Calculated properties

Compound	Space group	System	Method	Work function [eV]
(11-20) rhombohedral TaZr3C2N2 surface	R-3m, No. 166	d_slab = 8.0 Å	r2SCAN+SOC	2.9